Calculated properties

Crystal	Case	Functional	Remark	Result
gas-phase reaction [V(SH)4]2 → 2 V(SH)4	-	a collision-limit estimate on CCSD(T)//PBE0-D3(BJ)	not checked against measurements; a ground state's spin is unsure; a large T1 diagnostic	log10 k_∞ (s⁻¹), upper bound, 200 °C 9.6; log10 k_∞ (s⁻¹), upper bound, 300 °C 11.5; log10 k_∞ (s⁻¹), upper bound, 400 °C 12.8
gas-phase reaction CoCp(vtms)(CO) → CoCp(CO) + SiMe3(vinyl)	vtms: vinyltrimethylsilane	a collision-limit estimate on r²SCAN-D4//PBE0-D3(BJ)	not checked against measurements	log10 k_∞ (s⁻¹), upper bound, 200 °C 5.2; log10 k_∞ (s⁻¹), upper bound, 300 °C 8.0; log10 k_∞ (s⁻¹), upper bound, 400 °C 9.9
gas-phase reaction AsMe2Cl → AsMe2 + Cl	-	a collision-limit estimate on ωB97M(2)//PBE0-D3(BJ)	not checked against measurements	log10 k_∞ (s⁻¹), upper bound, 200 °C -20.7; log10 k_∞ (s⁻¹), upper bound, 300 °C -14.2; log10 k_∞ (s⁻¹), upper bound, 400 °C -9.6
gas-phase reaction GeCl2(NMe2)2 → GeCl(NMe2)2 + Cl	-	a collision-limit estimate on CCSD(T)//PBE0-D3(BJ)	not checked against measurements	log10 k_∞ (s⁻¹), upper bound, 200 °C -26.3; log10 k_∞ (s⁻¹), upper bound, 300 °C -18.6; log10 k_∞ (s⁻¹), upper bound, 400 °C -13.2
the gas-phase reaction MoCl5(NHtBu) → MoCl5 + NHtBu	-	a collision-limit estimate on ωB97M(2)//PBE0-D3(BJ)	not checked against measurements	log10 k_∞ (s⁻¹), upper bound, 200 °C 1.9; log10 k_∞ (s⁻¹), upper bound, 300 °C 5.1; log10 k_∞ (s⁻¹), upper bound, 400 °C 7.3
gas-phase reaction Si(NH2)2(NMe2)2 → Si(NH2)2(NMe2) + NMe2	-	a collision-limit estimate on ωB97M(2)//PBE0-D3(BJ)	not checked against measurements	log10 k_∞ (s⁻¹), upper bound, 200 °C -25.4; log10 k_∞ (s⁻¹), upper bound, 300 °C -17.3; log10 k_∞ (s⁻¹), upper bound, 400 °C -11.7
gas-phase reaction Ta(NH2)5 → Ta(NH2)4 + NH2	-	a collision-limit estimate on ωB97M(2)//PBE0-D3(BJ)	not checked against measurements	log10 k_∞ (s⁻¹), upper bound, 200 °C -20.8; log10 k_∞ (s⁻¹), upper bound, 300 °C -14.0; log10 k_∞ (s⁻¹), upper bound, 400 °C -9.3
gas-phase reaction Sn(EtCp)2 → Sn(EtCp) + EtCp	-	a collision-limit estimate on ωB97M(2)//PBE0-D3(BJ)	not checked against measurements	log10 k_∞ (s⁻¹), upper bound, 200 °C -10.1; log10 k_∞ (s⁻¹), upper bound, 300 °C -4.7; log10 k_∞ (s⁻¹), upper bound, 400 °C -0.9
gas-phase reaction MoBr → Mo + Br	-	a collision-limit estimate on ωB97M(2)//PBE0-D3(BJ)	not checked against measurements	log10 k_∞ (s⁻¹), upper bound, 200 °C -20.9; log10 k_∞ (s⁻¹), upper bound, 300 °C -14.7; log10 k_∞ (s⁻¹), upper bound, 400 °C -10.4
the gas-phase reaction [BeF2]2 → 2 BeF2	-	a collision-limit estimate on r²SCAN-D4//PBE0-D3(BJ)	not checked against measurements	log10 k_∞ (s⁻¹), upper bound, 200 °C -0.4; log10 k_∞ (s⁻¹), upper bound, 300 °C 2.6; log10 k_∞ (s⁻¹), upper bound, 400 °C 4.7
gas-phase reaction BCpCl2 → BCpCl + Cl	-	a collision-limit estimate on r²SCAN-D4//PBE0-D3(BJ)	not checked against measurements	log10 k_∞ (s⁻¹), upper bound, 200 °C -34.9; log10 k_∞ (s⁻¹), upper bound, 300 °C -25.9; log10 k_∞ (s⁻¹), upper bound, 400 °C -19.5
the gas-phase reaction [NbF5]2 → 2 NbF5	-	a collision-limit estimate on ωB97M-V//PBE0-D3(BJ)	not checked against measurements	log10 k_∞ (s⁻¹), upper bound, 200 °C 8.2; log10 k_∞ (s⁻¹), upper bound, 300 °C 10.0; log10 k_∞ (s⁻¹), upper bound, 400 °C 11.2
gas-phase reaction Co(iPr-amd)2 → Co(iPr-amd) + iPr-amd	iPr-amd: N,N'-diisopropylacetamidinato	a collision-limit estimate on PBE0-D3(BJ)	not checked against measurements	log10 k_∞ (s⁻¹), upper bound, 200 °C -24.5; log10 k_∞ (s⁻¹), upper bound, 300 °C -16.6; log10 k_∞ (s⁻¹), upper bound, 400 °C -11.0
gas-phase reaction Al(hfac)3 → Al(hfac)2 + hfac	hfac: hexafluoroacetylacetonato	a collision-limit estimate on r²SCAN-D4//PBE0-D3(BJ)	not checked against measurements; the program warned about an electronic state	log10 k_∞ (s⁻¹), upper bound, 200 °C -21.7; log10 k_∞ (s⁻¹), upper bound, 300 °C -14.1; log10 k_∞ (s⁻¹), upper bound, 400 °C -8.7
gas-phase reaction [Hf(NH2)4]2 → 2 Hf(NH2)4	-	a collision-limit estimate on PBE0-D3(BJ)	not checked against measurements	log10 k_∞ (s⁻¹), upper bound, 200 °C 4.6; log10 k_∞ (s⁻¹), upper bound, 300 °C 7.5; log10 k_∞ (s⁻¹), upper bound, 400 °C 9.5
gas-phase reaction Ge(SiH3)Cl3 → Ge(SiH3)Cl2 + Cl	-	a collision-limit estimate on ωB97M-V//PBE0-D3(BJ)	not checked against measurements	log10 k_∞ (s⁻¹), upper bound, 200 °C -23.8; log10 k_∞ (s⁻¹), upper bound, 300 °C -16.6; log10 k_∞ (s⁻¹), upper bound, 400 °C -11.5
gas-phase reaction [WCl5]2 → 2 WCl5	-	a collision-limit estimate on ωB97M(2)//PBE0-D3(BJ)	not checked against measurements; a ground state's spin is unsure; spin-orbit coupling is treated only roughly	log10 k_∞ (s⁻¹), upper bound, 200 °C 10.0; log10 k_∞ (s⁻¹), upper bound, 300 °C 11.6; log10 k_∞ (s⁻¹), upper bound, 400 °C 12.7
gas-phase reaction AsMe2(OtBu) → AsMe2 + OtBu	-	a collision-limit estimate on r²SCAN-D4//PBE0-D3(BJ)	not checked against measurements	log10 k_∞ (s⁻¹), upper bound, 200 °C -11.9; log10 k_∞ (s⁻¹), upper bound, 300 °C -6.5; log10 k_∞ (s⁻¹), upper bound, 400 °C -2.6
gas-phase reaction Mo(C4H6)(CO)4 → Mo(CO)4 + butadiene	C4H6: butadiene	a collision-limit estimate on r²SCAN-D4//PBE0-D3(BJ)	not checked against measurements	log10 k_∞ (s⁻¹), upper bound, 200 °C -2.3; log10 k_∞ (s⁻¹), upper bound, 300 °C 1.6; log10 k_∞ (s⁻¹), upper bound, 400 °C 4.2
gas-phase reaction CrO → Cr + O	-	a collision-limit estimate on PBE0-D3(BJ)	not checked against measurements	log10 k_∞ (s⁻¹), upper bound, 200 °C -29.1; log10 k_∞ (s⁻¹), upper bound, 300 °C -21.4; log10 k_∞ (s⁻¹), upper bound, 400 °C -16.0
gas-phase reaction Ir(hfac)(C2H4)2 → Ir(C2H4)2 + hfac	hfac: hexafluoroacetylacetonato	a collision-limit estimate on ωB97M-V//PBE0-D3(BJ)	not checked against measurements	log10 k_∞ (s⁻¹), upper bound, 200 °C -20.7; log10 k_∞ (s⁻¹), upper bound, 300 °C -13.3; log10 k_∞ (s⁻¹), upper bound, 400 °C -8.1
gas-phase reaction IrCp(cod) → Ir(cod) + Cp	cod: 1,5-cyclooctadiene	a collision-limit estimate on CCSD(T)//PBE0-D3(BJ)	not checked against measurements	log10 k_∞ (s⁻¹), upper bound, 200 °C -32.6; log10 k_∞ (s⁻¹), upper bound, 300 °C -23.3; log10 k_∞ (s⁻¹), upper bound, 400 °C -16.8
gas-phase reaction Rh(thd)(CO)2 → Rh(thd)(CO) + CO	thd: 2,2,6,6-tetramethyl-3,5-heptanedionato	a collision-limit estimate on r²SCAN-D4//PBE0-D3(BJ)	not checked against measurements	log10 k_∞ (s⁻¹), upper bound, 200 °C -8.1; log10 k_∞ (s⁻¹), upper bound, 300 °C -3.5; log10 k_∞ (s⁻¹), upper bound, 400 °C -0.3
gas-phase reaction IrCp(CO)(thf) → IrCp(thf) + CO	thf: tetrahydrofuran	a collision-limit estimate on PBE0-D3(BJ)	not checked against measurements	log10 k_∞ (s⁻¹), upper bound, 200 °C -13.0; log10 k_∞ (s⁻¹), upper bound, 300 °C -7.4; log10 k_∞ (s⁻¹), upper bound, 400 °C -3.5
the gas-phase reaction MoCl5(PH3) → MoCl5 + PH3	-	a collision-limit estimate on PBE0-D3(BJ)	not checked against measurements	log10 k_∞ (s⁻¹), upper bound, 200 °C 9.2; log10 k_∞ (s⁻¹), upper bound, 300 °C 10.5; log10 k_∞ (s⁻¹), upper bound, 400 °C 11.4
gas-phase reaction ZnH → Zn + H	-	a collision-limit estimate on ωB97M-V//PBE0-D3(BJ)	not checked against measurements	log10 k_∞ (s⁻¹), upper bound, 200 °C 4.2; log10 k_∞ (s⁻¹), upper bound, 300 °C 6.0; log10 k_∞ (s⁻¹), upper bound, 400 °C 7.3
the gas-phase reaction [CuI]2 → 2 CuI	-	a collision-limit estimate on r²SCAN-D4//PBE0-D3(BJ)	not checked against measurements	log10 k_∞ (s⁻¹), upper bound, 200 °C -10.3; log10 k_∞ (s⁻¹), upper bound, 300 °C -5.6; log10 k_∞ (s⁻¹), upper bound, 400 °C -2.2
gas-phase reaction GaBr3(PMe3) → GaBr3 + PMe3	-	a collision-limit estimate on PBE0-D3(BJ)	not checked against measurements	log10 k_∞ (s⁻¹), upper bound, 200 °C 1.4; log10 k_∞ (s⁻¹), upper bound, 300 °C 4.4; log10 k_∞ (s⁻¹), upper bound, 400 °C 6.5
the gas-phase reaction AlMe2(nPr) → AlMe2 + nPr	-	a collision-limit estimate on PBE0-D3(BJ)	not checked against measurements	log10 k_∞ (s⁻¹), upper bound, 200 °C -14.9; log10 k_∞ (s⁻¹), upper bound, 300 °C -9.0; log10 k_∞ (s⁻¹), upper bound, 400 °C -4.8
gas-phase reaction [Zn(NiPr2)2]2 → 2 Zn(NiPr2)2	-	a collision-limit estimate on r²SCAN-D4//PBE0-D3(BJ)	not checked against measurements; at the collision or kT/h limit	log10 k_∞ (s⁻¹), upper bound, 200 °C 13.0
gas-phase reaction WCl5Br → WCl5 + Br	-	a collision-limit estimate on ωB97M(2)//PBE0-D3(BJ)	not checked against measurements; spin-orbit coupling is treated only roughly	log10 k_∞ (s⁻¹), upper bound, 200 °C 1.3; log10 k_∞ (s⁻¹), upper bound, 300 °C 4.0; log10 k_∞ (s⁻¹), upper bound, 400 °C 5.9
gas-phase reaction Cu(hfac)2 → Cu(hfac) + hfac	hfac: hexafluoroacetylacetonato	a collision-limit estimate on ωB97M(2)//PBE0-D3(BJ)	not checked against measurements	log10 k_∞ (s⁻¹), upper bound, 200 °C -10.4; log10 k_∞ (s⁻¹), upper bound, 300 °C -4.8; log10 k_∞ (s⁻¹), upper bound, 400 °C -0.9